DFT results

Task: estimate the LAK on r²SCAN geometries result for an In atom (neighbours O at 2.04, 2.12, 2.12, 2.14 and 2.29 Å; nearest metal Zn at 2.97 Å; 4.86 Å from the defect) at an O vacancy (charge +1; the missing O was bonded to 3 In and 1 Ga; nearest metals In at 2.1 Å, In at 2.3 Å, Ga at 2.3 Å, In at 2.5 Å and Ga at 3.4 Å) in amorphous InGaZnO4 (remark: not checked against measurements; a learned potential made the glass; it may ionize in a larger cell; the isotropic part lacks core polarization; this form is never the stable one in HSE06).
Answer: isotropic hyperfine parameter a for In-115 186 MHz, principal hyperfine parameter A_ii of ¹¹⁵In (smallest in magnitude) 185 MHz, ¹¹⁵In hyperfine coupling tensor principal component (intermediate in magnitude) 185 MHz and principal ¹¹⁵In hyperfine coupling constant of greatest magnitude 190 MHz

Task: estimate the HSE06 result for H interstitial near the Si3N4–Si(001) interface (d = 0.5 Å into Si from interface 1, N-bonded (1) for q = +1, Si-bonded (2) for q = -1) (remark: one site in one model; one charge is only metastable; this method missed its lab check).
Answer: (+1/-1) charge transition level above the Si VBM 1.21 eV, CTL (+1/-1) depth below the Si CBM -0.08 eV, (+1/-1) charge transition level above the VBM of amorphous Si3N4 2.72 eV and depth of the (+1/-1) defect level below the conduction band edge of amorphous Si3N4 1.72 eV

Task: estimate the RPBE-D3//r²SCAN+rVV10 result for CO2 on fluorinated m-HfO2(-111), surface F density 18.3 × 10¹⁴ cm⁻² (adsorbed as the whole molecule, 0.76 per square nanometre) (remark: not checked against measurements; the surface is metastable, as it has a lower form).
Answer: binding energy to the surface (negative if bound) -0.02 eV

Q: What does RPBE on rescaled r²SCAN geometries give for cubic TiN (Fm-3m, cubic) (remark: not checked against measurements)?
A: The bulk Sharvin conductance per unit area in the [1-10] direction at 300 K is 1.23 ×10¹⁵ S/m².

Q: What does r2SCAN give for AlN (wurtzite), Zn content 12.5% and Mo content 4.17% of cation sites (no applied stress, one SQS realization with cell contents Al40Zn6Mo2N48) (remark: not checked against measurements)?
A: The cell length a is 3.145 Å and the c-axis length is 5.020 Å.

Q: What does PBEsol + transition-state theory with r²SCAN vibrations give for interstitial Al in cubic Al3Zr (Pm-3m, cubic) (remark: the same calculation in r2SCAN missed its lab check on diffusion in compounds; the barrier is too low for transition-state theory)?
A: The log₁₀ of the defect's own diffusivity (cm²/s, not multiplied by defect concentration) at 300 °C is -3.0.

Task: estimate the scalar-relativistic r²SCAN result for an isolated pair of neutral He and F atoms (lowest electronic state found, the interaction energy over the bare nuclei's repulsion) (remark: not checked against measurements).
Answer: ratio of the interatomic potential to the unscreened nuclear Coulomb repulsion at 1.2 Å 0.00989, ratio of the interatomic potential to the unscreened nuclear Coulomb repulsion at 1.3 Å 0.00690, ratio of the interatomic potential to the unscreened nuclear Coulomb repulsion at 1.4 Å 0.00476, ratio of the interatomic potential to the unscreened nuclear Coulomb repulsion at 1.5 Å 0.00325, ratio of the interatomic potential to the unscreened nuclear Coulomb repulsion at 1.6 Å 0.00218 and ratio of the interatomic potential to the unscreened nuclear Coulomb repulsion at 1.8 Å 0.000939

Task: estimate the r2SCAN result for an O atom (bonded to 1 In, 1 Ga and 1 Zn; 3.03 Å from the defect) at an O vacancy holding one H (charge -1; as H on metal; the missing O was bonded to 1 In and 2 Zn; nearest metals Zn at 1.9 Å, Zn at 2.3 Å, Zn at 2.9 Å, In at 2.9 Å and Zn at 3.3 Å) in a-InGaZnO (In:Ga:Zn = 1:1:2) (remark: not checked against measurements; a learned potential made the glass; it may ionize in a larger cell; metals trap two of the electrons, and in HSE06 such forms are almost never as stable as charge +1; includes a lasting rearrangement of the glass; without the cell's charged background, about 0.2 eV higher per unit of positive charge; with the core hole its sign may differ).
Answer: initial-state O 1s binding energy relative to the average for oxygen in the defect-free film 0.25 eV and O 1s binding energy shift in the initial-state approximation, relative to the same atom without the defect -0.10 eV

Task: estimate the scalar-relativistic PBE0 result for the magnesium–tin neutral-atom pair in isolation (lowest-lying state found, central collision (b = 0), energy in the centre-of-mass frame) (remark: not checked against measurements).
Answer: turning-point distance for a collision energy of 1000 eV 0.523 Å and turning-point distance for a collision energy of 3000 eV 0.3522 Å

Task: estimate the PBEsol result for tetragonal CaPd2P2 (I4/mmm, tetragonal).
Answer: cell length a 4.1147 Å and unit cell dimension c 9.6127 Å
When CaPd2P2 (I4/mmm) is measured, a = 4.147 Å (ThCr2Si2 type, X-ray powder diffraction).

Task: estimate the r2SCAN result for Zn at the coincidence interface of Ru(0001) with Si-terminated 3C-SiC(111) (one solute atom per 0.76 nm², matched at 4:3 surface cells, rotated by 30°, SiC strained by 1.4% and 1.4%) (remark: not checked against measurements; an idealized interface, with no sites tried inside the SiC).
Answer: segregation energy at the most stable site, relative to a substitutional site in bulk Ru (negative = favorable segregation) -0.73 eV

Task: estimate the one-shot HSE06 on r²SCAN+rVV10 orbitals and geometries result for a freestanding (110)-oriented tetragonal ZrO2 (P42/nmc) thin film with a thickness of 6 cation layers (indexing cell 3.6 × 3.6 × 5.2 Å, biaxial strain: -1.5%, adsorbates: none) (remark: this method missed its lab check; it may have no barrier to the lower form; only metastable; the k-mesh can miss a band edge).
Answer: depth of the bulk valence band maximum below the average of the two surface vacuum levels 8.93 eV